DFT-LDA run on MgZnO₂ (P4̄m2), manganese substituting for zinc, on 1 of 8 sublattice sites finished: net spin moment of the cell = 5.001 μB, largest spin moment on one atom = 4.197 μB
GGA-PBE run on Ni₂InSb (Pmn2₁) finished: volume = 17.0 Å³ per atom
GGA-PBEsol run on Zr₂Ti₃N₅ (R3̄m), vanadium substituting for titanium (site 1 of 2), on 1 of 12 sublattice sites finished: substitution energy = 1.63 eV
GGA-PBE run on GeSi₂ (I4̄m2), neutral native silicon interstitial, supercell size: 30 atoms, chemical potential limit: Si-rich finished: defect formation energy = 3.66 eV
PBE+D3(BJ) run on FeB-type LaSi (Pnma), (001) surface, 11.9 Å film (remark: doubtful: it includes the strain energy of another functional's geometry) finished: surface energy = 1.43 J/m²
GGA-PBEsol run on (100) theta-alumina surface, 17.2-Å-thick slab finished: calculated band gap = 4.33 eV [lab value: bulk Al2O3 (θ, C2/m): band gap = 7.4 eV]
DFT-LDA run on (001) dicalcium cuprate surface (Immm), 6.0-Å-thick slab (remark: doubtful) finished: density of states within about 0.2 eV of the Fermi level = 0.103 states/eV per atom
GGA-PBE run on Ti₄C₃N (R3̄m) finished: energy of formation = -1.13 eV per atom